## SnSi3C2Ge2 (space group Fmm2), neutral Ge-on-Si antisite (site 2 of 2), 32-atom cell, from the pure elements
PET-OMat-S (machine-learned potential) results
defect formation enthalpy ΔHf: 0.59 eV